Simulation summary

4H-CSi, C$_\text{i}$-Mg$_\text{Si}$, 4H polytype, charge -1, spin 1/2, on the quasi-cubic site of Si, about Cs symmetry, nucleus: C with 4 Si at 1.86 to 1.90 Å, 3.03 Å from the atom with the most spin, mean of 2 alike
functional: hybrid DFT (HSE06)
carbon-13 contact hyperfine coupling: 11.5 MHz
dipolar part of the ¹³C hyperfine interaction, (A∥ − A$_{iso}$)/2: 1.83 MHz
N↑ − N↓ in the atom's Voronoi cell: 0.017 electrons
spin-up minus spin-down s occupation in the atom's PAW sphere: 0.002 electrons
site-projected net spin of p character (PAW sphere): 0.008 electrons

SiH$_{2}$(GeH$_{3}$)-H + H$_{2}$O$_{2}$ + HCl in water, oxidation at the Si-H bond (cluster model of SiGe), 3 additional explicit water molecules, 1 M preassociated etchant, single-step oxidation
functional: ωB97M-V/C-PCM//B3LYP-D4
remark: this method missed its lab check; probably too high, as this functional overestimates saddles with a long O-O bond
overall free-energy barrier ΔG‡ (25 °C, largest climb from the reactants or any earlier minimum): 144.1 kJ/mol
log₁₀(k$_{TST}$/s⁻¹) per bond (25 °C, [preassociated etchant] = 1 M): -12.4

initially bare TiN(100), then modified (N replaced by O: 5.6 per nm²), recoil ejection of TiO from the surface, kick along the outward normal to the group TiO as a whole with ligands that it shared with its neighbours, which has 3 Ti-N, 1 Ti-O and 4 O-Ti bonds to the surface and whose Ti lies 0.27 Å below the highest atom, 0.71 nm² cell at 0 K
functional: r²SCAN molecular dynamics
remark: not checked against measurements; the threshold for a recoil of one of its atoms alone could be quite different
threshold recoil energy: 10.9 eV
recoil threshold energy normalised by the frozen-atom removal energy: 0.93

SiH3 adsorbed on Ru/Si-terminated CsCl-type RuSi(110) precovered with 8.2 CH3 per nm², in-plane cell area 0.97 nm²
functional: rev-vdW-DF2
remark: the surface itself rearranges; the layer rearranges into a higher form than its reference, and a lower one may exist
Bader charge on the adsorbate (net): 0.06 e
ΔWF on adsorption: -0.04 eV
highest unscaled harmonic adsorbate frequency ω$_{max}$: 2116 cm⁻¹

surface Ni(CO)$_{4}$ splitting into Ni(CO)$_{3}$ and CO, all adsorbed, on Al/Ni-terminated NiAl(110) precovered with 5.3 CH$_{3}$ per nm², in-plane cell area 0.94 nm²
functional: r²SCAN+rVV10//rev-vdW-DF2
remark: the same calculation in rev-vdW-DF2 missed its lab check on clean surfaces' barriers; the clean surface was searched harder than the layer; the clean surface's value is doubtful
change in transition-state energy from the clean surface, with both energies relative to the gas: 0.29 eV

monoclinic HfO2 in P21/c, Ca on Hf's site next to interstitial H, net spin 1 μB at charge -2 and 0 μB at charge -3, in a metastable form at charge -2
functional: DFT (r2SCAN)
remark: one charge is never the lowest (negative U); the pair isn't bound at some charges; such barriers missed their lab check, and real ones can be far lower
height of the crossing point above the initial-state minimum in the configuration coordinate diagram, electron capture at q = -2: 0.00 eV
nonradiative electron capture barrier in the Marcus approximation, charge state -2 before capture: 0.03 eV

monoclinic O$_{2}$Zr, N$_\text{O}$-Ga$_\text{Zr}$, charge -1, spin 1/2, on the O site with 3 Zr at a mean 2.09 Å, about C1 symmetry, nucleus: Zr with 6 O at 2.05 to 2.30 Å and 1 N at 2.21 Å, 2.21 Å from the atom with the most spin
functional: DD-PBE0 on HSE06 geometries
remark: this charge is never the stable one
e²qQ/h (⁹¹Zr): -24.7 MHz
N↑ − N↓ in the atom's Voronoi cell: -0.008 electrons

α-quartz SiO2(10-10) with 7.6 vicinal silanols per nm², ordered monolayer of the silanetriol C10H7F17O3Si (O-H* + R-Si(OH)3 → O-Si(OH)2R* + H2O, R = 1H,1H,2H,2H-perfluorodecyl)
functional: BEEF-vdW on rev-vdW-DF2 geometries
remark: not checked against measurements; the silanes aren't cross-linked; a small difference, which magnifies errors
reaction energy ΔE$_{r}$ per molecule inserted into the monolayer (from 2.55 to 3.82 molecules/nm², negative if downhill): -1.0 eV

amorphous indium gallium oxide with an atomic In:Ga ratio of 3:1, O atom (bonded to 2 In and 1 Ga at 1.82 to 2.08 Å), non-defective cell, melt-quench realization 7
functional: r²SCAN with semicore states
remark: such values missed their lab check; a learned potential made the glass
¹⁷O NMR quadrupolar coupling parameter C_Q: 5.63 MHz

Si$_{3}$Ti$_{5}$ in P6$_{3}$/mcm, Cr$_\text{i}$ center
functional: optB86b-vdW on r²SCAN geometries
remark: not checked against measurements
dissolution energy of Cr, referenced to bulk Cr: 2.28 eV

nitrided SiO$_{2}$ on the (0001) and (000-1) faces of 4H-SiC, Si atom (bonded to 3 O at 1.64 to 1.65 Å and 1 Si at 2.48 Å; 1.4 Å from the defect's centre; 5.4 Å into the amorphous SiO2 from the interface at the C face (000-1) of 4H-SiC) at an O vacancy (charge 0; 4.3 Å into the amorphous SiO2 from the interface at the C face (000-1) of 4H-SiC) in a stack
functional: PBEsol ΔSCF on HSE06 geometries
remark: atoms' shifts narrowly missed their lab check; one small model of the interface; the frozen core made Si's shifts 12% too large in test molecules; includes this model's interface dipole
Si 2p binding energy minus its average over interior sites of the 4H-SiC without the defect: 1.95 eV
initial-state component of the Si 2p binding-energy shift, referenced to the average peak position inside pristine 4H-SiC: 0.90 eV
Si 2p CLS, final-state part (ref. mean line inside defect-free 4H-SiC): 1.05 eV

ring opening of adsorbed cyclo[CCCHCHCH] to adsorbed CHCHCHCC on Al-terminated Ni$_{2}$Al$_{3}$(10$\bar{1}$1)
functional: rev-vdW-DF2
remark: this method missed its lab check
forward barrier E$_{a}$,fwd, referenced to the adsorbed reactant: 2.04 eV